Calculations on ordered In₀.₂₅Ga₀.₇₅P₀.₂₅Sb₀.₇₅ (space group P3m1, trigonal) (-1% uniaxial strain along [1-100]) with PBEsol yield a frequency of the lowest Γ-point optical mode (negative values denote imaginary frequencies) of 29.19 cm^-1.
Calculations on In₃BSbAs₃ (space group R3m, rhombohedral) with GAM yield a mean atomic volume of 27.7 A^3/atom.
Calculations on B2 ruthenium monosilicide (+2.25% shear strain between [110] and [001]) with PET-OMAD-S (machine-learned potential) yield a strain energy of 1.795 meV atom⁻¹ and a shearing stress of 2.084 GPa.
With r2SCAN+D3(BJ), we obtain for CuGaSiSe₄ (space group I4̄, tetragonal) a calculated direct gap E_g,dir of 1.881 eV.